DFT results

vdW-DF2 predicts that H$_{2}$ adsorption on the pristine TiN(111) slab with Ti termination (associative (non-dissociative) adsorption at 1.08 nm⁻²) (remark: at best metastable, as a reacted form is lower in r2SCAN+rVV10) has a shortest bond from adsorbate H to surface Ti of 1.97 Å.